Crystal; Space group; System; Functional; Remark; Result
the reaction CO* → C* + O* on Al/Co-terminated CoAl(110) precovered with 6.6 AlCl per nm²; -; 0.91 nm² cell; rev-vdW-DF2; not checked against measurements; reaction energy (each species adsorbed separately) 0.54 eV
bare GaN(10-10); -; ordered monolayer of the phosphonic acid C11H23O3P (R-PO(OH)2 → RPO3H* + H*, R = undec-10-enyl, H* on a surface anion); rev-vdW-DF2; "this kind of calculation missed its lab check; at one density or more, protons moved, so the layer isn't quite the equation's product"; packing density with the lowest energy per molecule (out of 2.43, 3.04 and 4.06) 3.04 molecules/nm²
β-Si3N4(0001) with F and NH coverages of 6.0 and 6.0 nm⁻², respectively; -; ligand transfer F* + AlCl3 → Cl* + AlFCl2, which hands Cl to a top Si atom (originally bonded to 3 N and 1 F), in-plane supercell area: 1.50 nm2; HSE06-D3(BJ)//r²SCAN+rVV10; "r2SCAN+rVV10 missed its lab check on barriers; a higher saddle may lie on the way; the saddle covers only part of the step; the saddle may be that of another motion"; "activation barrier (from the adsorbed state) 0.98 eV; transition-state energy (relative to the separated reactants) -0.15 eV; reverse barrier (from the adsorbed products) 0.67 eV; overall barrier (largest rise from any state to a later one, desorption included) 1.46 eV"
BP:Ge (F-43m, [Ge] = 1.3×10²¹ cm⁻³, 3.12% of the B sublattice); -; periodic dopants in the neutral charge state, lattice vectors of the r2SCAN-relaxed undoped host, spin-orbit effects omitted; r2SCAN; not checked against measurements; Fermi level above the conduction band edge 0.279 eV
hafnium oxide (HfO2); Pca21; Si–vacancy defect pair (Si_Hf–V_O), charge -3, spin 1/2, on the O site with 3 Hf at a mean 2.10 Å, about C1 symmetry, nucleus: O with 4 Hf at 2.14 to 2.23 Å, 3.47 Å from the atom with the most spin; HSE06; the electron may be partly the host's own; "principal ¹⁷O hyperfine value (smallest in size) -8.72 MHz; principal ¹⁷O hyperfine value (middle in size) -9.03 MHz; principal ¹⁷O hyperfine value (largest in size) -24.5 MHz; core-polarization part of the isotropic ¹⁷O hyperfine coupling 3.26 MHz"
the gas-phase oxidative addition Ru(C6H6) + GeH4 → RuH(C6H6)(GeH3); -; -; PBE0-D3(BJ) on a saddle from the learned potential OrbMol-v2; "not checked against measurements; DFT didn't confirm this saddle"; transition-state electronic energy relative to the separated reactants (singlet path) 29.8 kJ/mol
α-alumina; -; As dopant on an Al site, total spin moment of 0 μB in the +2 charge state and 1 μB in the +1 charge state; HISS; "one charge is never the lowest (negative U); such values missed their lab check"; "emission width at 0 K (electron capture at charge +2) 1.02 eV; emission width at 0 K (hole capture at charge +1) 0.90 eV"
diffusion of the pair of substitutional Mn and a vacancy on Al sites along the (112)[1-10] symmetric tilt grain boundary in θ-CuAl2; -; -; PBEsol; "not checked against measurements; the defect's lowest form includes an antisite, and might come apart; a path might leave an antisite behind; a lower path may exist"; "migration barrier (along [1-10]) 1.48 eV; migration barrier (along [11-1]) 1.48 eV; migration barrier in the easiest direction minus the bulk's 0.71 eV; migration barrier in the easiest direction minus the bulk's, plus the segregation energy -0.94 eV"
ordered Hf0.5Zr0.5O2; Pc; Si–O defect pair (Si_Hf–O_i), polar orthorhombic phase, Hf and Zr in alternate (001) planes, charge +2, at a 4-fold site of O, C1 symmetry, local vibrational mode: the 3rd highest of 5, mainly a stretch of O-O; HSE06 at r²SCAN's lattice; its lab check passed, but had no case like this; harmonic wavenumber 991 cm-1
amorphous InGaO_x (In/Ga = 1/5); -; "Ga atom (bonded to 5 O; 3.79 Å from the defect) at an O vacancy holding one H (charge -1; as H on metal; the missing O was bonded to 1 In and 2 Ga; nearest metals Ga at 1.6 Å, Ga at 2.0 Å, In at 2.2 Å, Ga at 3.3 Å and Ga at 3.3 Å)"; r2SCAN; "not checked against measurements; a learned potential made the glass; metals trap two of the electrons, and in HSE06 such forms are almost never as stable as charge +1; without the cell's charged background, about 0.2 eV higher per unit of positive charge; with the core hole its sign may differ"; "initial-state Ga 1s binding-energy shift (relative to its element's mean in the defect-free film) 0.09 eV; initial-state Ga 1s binding-energy shift (relative to the same atom without the defect) -0.15 eV"
germanium (Ge); -; N–Si defect pair (N_Ge–Si_Ge), expt. lattice, Q = 0, spin state S = 1/2, point symmetry ≈ Cs; DD-PBE0 on HSE06 geometries; -; "net spin on all the Ge atoms 0.90 electrons; net spin on all the N atoms 0.09 electrons; net spin on all the Si atoms 0.01 electrons"
reactant complex of the gas-phase abstraction Ru(MeCp)2 + O → Ru(cyclo[C(CH2)CHCHCHCH])(MeCp) + OH; -; total spin 1; PBE0-D3(BJ)//ωB97X-D3(BJ); not checked against measurements; enthalpy at 298 K relative to the separated reactants -39.6 kJ/mol
MgZnO2 (Pmc21) with 6.25% of the Mg sites occupied by Ta (1.3×10²¹ cm⁻³); -; ordered alloy, periodic array of neutral dopants, at the undoped r2SCAN lattice, site symmetry 1, no spin-orbit coupling; HSE06 on r²SCAN geometries; "not checked against measurements; another form is close in energy, and other methods may prefer it"; "shift on doping of the lowest level into which the valence band edge splits -0.235 eV; spectral weight of the lowest level into which the valence band edge splits 18 %; shift on doping of the second-lowest level into which the valence band edge splits 0.003 eV; spectral weight of the second-lowest level into which the valence band edge splits 57 %"
amorphous HfO2 and amorphous SiO2 between TiN(001) electrodes with 1.7 more O per nm²; -; "added O atom (bonded to 5 Ti at 2.08 to 2.24 Å; in the electrode's outer plane against the amorphous HfO2) at O on N's site (in the electrode's outer plane against the amorphous HfO2) in a stack"; r²SCAN ΔSCF; "atoms' shifts narrowly missed their lab check; one small model of the interface; the stack has a lower, rebuilt form; the oxide's binding energies are probably too high"; core-level O 1s binding energy (from the Fermi level, calibrated to one measured line) 530.76 eV
B occupying a lattice site of Ge with additional H near the interface between a film of GeO2 and its Ge(001) substrate; -; at a depth of 3.6 Å in the Ge from interface 1; HISS; "one site in one model; not checked against measurements"; "binding energy (positive if bound) relative to a free H atom (charge -1 before and after) 1.60 eV; binding energy (positive if bound) relative to a free H atom (Fermi level at the VBM of Ge) 2.27 eV; binding energy (positive if bound) relative to a free H atom (Fermi level at mid-gap of Ge) 1.80 eV; binding energy (positive if bound) relative to a free H atom (Fermi level at the CBM of Ge) 1.60 eV"
amorphous multicomponent oxide with In, Ga and Zn cations in a mole ratio of 3:1:2; -; "O atom (neighbours Ga at 1.90 Å (which has 4 O), Zn at 1.98 Å (4 O), In at 2.13 Å (5 O); 1.72 Å from the defect) at an O vacancy (charge +2; the missing O was bonded to 3 In and 1 Ga; nearest metals Ga at 2.2 Å, In at 2.3 Å, In at 2.4 Å, In at 2.5 Å and Zn at 3.2 Å)"; LAK with a full core hole on r²SCAN geometries; "such values missed their lab check; a learned potential made the glass"; "shift of the onset of the O K-edge absorption (relative to the same atom without the defect) -0.05 eV; shift of the centroid of the O K-edge absorption (relative to the same atom without the defect) -0.90 eV"
GaP:S (F-43m, [S] = 1.5×10²¹ cm⁻³, 6.25% of the P sublattice); -; periodic dopants in the neutral charge state, lattice vectors of the r2SCAN-relaxed undoped host, spin-orbit effects omitted; HSE06 on r²SCAN geometries; this method missed its lab check; theoretical change in the band gap (undoped host with as many electrons in jellium) -0.061 eV
bond-breaking step HCOOH* → HCO* + OH* on Ir(111) with a pre-adsorbed (Cp) layer of 1.9 nm⁻²; -; periodic surface cell of 1.61 square nanometres; optB88-vdW//rev-vdW-DF2; "the same calculation in rev-vdW-DF2 missed its lab check on clean surfaces' barriers; the layer has a lower arrangement that the search missed"; "activation barrier from the adsorbed reactant 0.27 eV; reverse activation barrier from the separately adsorbed products 0.31 eV"
scandium-doped HfO2 in the polar Pca2_1 phase, Sc on 12.5% of cation sites with compensating V_O on 3.12% of O sites; -; biaxially strained (-2%) (001) film, single Hf28Sc4O62 SQS, coherent polarization reversal by exchange of the polar and nonpolar spacer layers; r2SCAN; "the same calculation in r2SCAN+rVV10 missed its lab check; real films switch at far lower fields"; "intrinsic coercive field from the path's steepest slope (forward) 12.1 MV/cm; intrinsic coercive field from the path's steepest slope (backward) 11.9 MV/cm"
Co at the Mo(110)/N-terminated wurtzite AlN(000-1) coincidence interface; -; one solute per 0.84 nm² of interface, lattice-matched at 6:5 surface cells with a 19.5° twist, mismatch strain of 1.4% and -0.6% taken up by AlN; r2SCAN; "this method missed its lab check; an idealized interface, with no sites tried inside the AlN; includes a transfer of charge that parted faces wouldn't have"; "Rice-Wang change in the work of separation per solute atom (negative if embrittling) (solute on the AlN fracture surface) -1.24 eV; change in the work of separation per area (solute on the AlN fracture surface) -0.24 J/m²"
zinc blende ZnS; -; Al–vacancy defect pair (Al_Zn–V_Zn), charge -1, Cs symmetry, local vibrational mode: the 3rd highest of 5 found about its light atoms; RPBE at r²SCAN's lattice; the defect has a further local mode, which wasn't calculated; harmonic wavenumber (64-site cell, one k-point) 414 cm-1
α-cristobalite SiO2(101) with 4.9 single silanols per nm²; -; gain peak (mostly the bend of CH bonded to two C and Hf) in the infrared difference spectrum (after less before, reacting groups only, field normal to the surface, 20 cm-1 line width) of the step O-H* + Hf(MeCp)2Me(OMe) → O-Hf(MeCp)2Me* + MeOH, 1.6 nm² cell; r²SCAN+rVV10; "such values missed their lab check in r2SCAN+rVV10; the product may have lower forms"; harmonic wavenumber 1255 cm-1
CHCHCCHCHCHCCH + O → CHCHCCHCHCHCC + OH reaction with all species adsorbed on Rh(100); -; -; rev-vdW-DF2; -; "C-H distance in the transition state (breaking bond) 1.37 Å; H-O distance in the transition state (forming bond) 1.36 Å; magnitude of the transition state's imaginary frequency (rigid slab) 1690 cm-1; net Bader charge on the adsorbate in the transition state -1.40 e; zero-point correction to the forward barrier -0.13 eV"
vapor-phase conversion of InCl3 to In(CH3CH(CH3)O)Cl2 by protonolysis with CH3CH(CH3)OH (byproduct HCl); -; -; ωB97M-V//ωB97X-D3(BJ); -; "reaction enthalpy at 298 K 73.1 kJ/mol; Gibbs energy of reaction at 100 °C and 1 bar 83.3 kJ/mol; Gibbs energy of reaction at 200 °C and 1 bar 86.7 kJ/mol; Gibbs energy of reaction at 300 °C and 1 bar 90.1 kJ/mol; Gibbs energy of reaction at 400 °C and 1 bar 93.4 kJ/mol"